1. ordered inverse spinel Zn2SnO4 (space group P4_122), point defect Re_Zn, Wyckoff 4a site, 6-fold coordinated by O, mean neighbour distance 2.13 Å: r2SCAN with HSE06 band edges (remark: a further charge may be stable) upper limit of the stable charge-state range 4 e, lowest stable charge state 1 e